DFT results

Calculations on neutral Zr_{Hf} (next to 6 Se) in ordered Hf₀.₅Zr₀.₅S₀.₇₅Se₁.₂₅ (P1) (supercell size: 24 atoms) with r2SCAN+D3(BJ) yield a computed largest gap near E_F of 0.579 eV and a computed energy gap between occupied and unoccupied states of 0.579 eV.